Q: What does rev-vdW-DF2 give for the surface reaction Ta(NH2)F5(a) → Ta(NH2)F4(a) + F(a) on the N termination of ε-TaN(10-11)?
A: The Ta-F distance in the transition state (breaking bond) is 3.14 Å and the magnitude of the transition state's imaginary frequency (rigid slab) is 133 cm-1.